ordered Mg0.5Cd0.5S0.5Se0.5(110) surface in P4/mmm, no. 123, 10.9 Å thin film by HISS (remark: doubtful: this k-mesh is coarse for a metal) => ionization potential (IP) 5.68 eV
Zr2N2O(101) surface in I4/mmm, no. 139, 11.3 Å thin film by DFT (PBEsol) => ionization potential (IP) 4.96 eV
HfPt2S2Se4 in C2/m, sheet, 1 layer by HSE06+D3 => ionization potential (IP) 6.00 eV
NaSrBi in P-62m, (10-10) surface, 14.4 Å film by DFT (PBEsol) => ionization potential (IP) 2.99 eV
Zr3S5Te in P31m, no. 157, two-dimensional (2D) nanosheet, thickness of 3 layers by HISS => ionization potential (IP) 6.81 eV
Ga5NPAs3 in Cm, (010) surface, 7.6 Å film by DFT (PBEsol) => ionization potential (IP) 5.20 eV
NpSeO5, two-dimensional (2D) nanosheet by DFT (PBEsol) => ionization potential (IP) 5.58 eV
ordered Si0.5Ge0.5(001) surface in C2/m, no. 12, slab thickness 6.7 Å, H-passivated by DFT (PBEsol) (remark: doubtful: the cell's symmetry or starting geometry may have kept it from a lower structure) => ionization potential (IP) 5.00 eV
ordered In0.25Al0.75P0.5As0.5(11-20) surface in R3m, no. 160, 10.0 Å thin film by r2SCAN meta-GGA => ionization potential (IP) 5.64 eV
GeO2(100) surface in Pnma, no. 62, 9.7 Å thin film by r²SCAN+rVV10 => ionization potential (IP) 7.29 eV
GeO in Pca21, sheet, 1 layer by r²SCAN+rVV10 => ionization potential (IP) 6.15 eV
ordered Cd0.5Zn0.5Se0.5Te0.5(010) surface in Cc, no. 9, 17.2 Å thin film by HSE06 hybrid DFT => ionization potential (IP) 5.94 eV
CdGaSbSe(11-20) surface in R3m, no. 160, 10.8 Å thin film by HSE06 hybrid DFT => ionization potential (IP) 5.42 eV
KAsF6(010) surface in C2/m, no. 12, 15.4 Å thin film by HSE06 hybrid DFT => ionization potential (IP) 11.32 eV
BaCeN2(11-20) surface in P6_3/mmc, no. 194, 7.3 Å thin film by HSE06 hybrid DFT => ionization potential (IP) 2.30 eV
SbSeO, sulfur atom occupying an antimony lattice site in a sheet, on 1 of 10 sublattice sites by HSEsol (remark: doubtful: the cell isn't fully relaxed) => ionization potential (IP) 5.60 eV